PET-OMat, Reuss's bound at 300 K (on a structure that the potential relaxed and DFT didn't) gives FePaO₄ (#141) a MLIP-predicted bulk modulus (Reuss average) at room temperature of 177 GPa.
PET-OMat, Reuss's bound at 300 K, on a structure that the potential relaxed and DFT didn't predicts that ThBi₂ (#129) has a MLIP-predicted bulk modulus (Reuss average) at room temperature of 59.8 GPa.
a learned potential, Reuss's bound at 300 K, on a structure that the potential relaxed and DFT didn't gives NaAlS2 (R-3m) a MLIP-predicted bulk modulus (Reuss average) at room temperature of 63.3 GPa.
PET-OMat, Reuss's bound at 300 K (on a structure that the potential relaxed and DFT didn't) predicts that U₄Os₇Si₆ (#229) has a MLIP-predicted bulk modulus (Reuss average) at room temperature of 203 GPa.
a learned potential, Reuss's bound at 300 K, on a structure that the potential relaxed and DFT didn't gives Sm₂GeMoO₈ (#119) a MLIP-predicted bulk modulus (Reuss average) at room temperature of 130.1 GPa.
PET-OMat, Reuss's bound at 300 K, on a structure that the potential relaxed and DFT didn't predicts that MnB₂O₄ (#82) has a MLIP-predicted bulk modulus (Reuss average) at room temperature of 159.2 GPa.
PET-OMAD, Reuss's bound at 300 K (on a structure that the potential relaxed and DFT didn't) gives Ta3Os9Si3B2 (P-62m) a MLIP-predicted bulk modulus (Reuss average) at room temperature of 292 GPa.